Simulation summary

DD-PBE0 on HSE06 geometries run on 4H-SiC, Rhᵢ, 4H polytype, charge +1, spin 1, about C3v symmetry, nucleus: Rh with 6 Si at 2.17 to 2.58 Å and 6 C at 2.18 to 2.33 Å, part of the defect and with the most spin (remark: transition-metal guests' couplings missed their lab check; the ground state is unsure; the orbital term is left out, and may be large) finished: isotropic hyperfine constant a_iso of rhodium-103 = 40.8 MHz, anisotropic ¹⁰³Rh hyperfine constant b (A∥ = a + 2b) = 0.43 MHz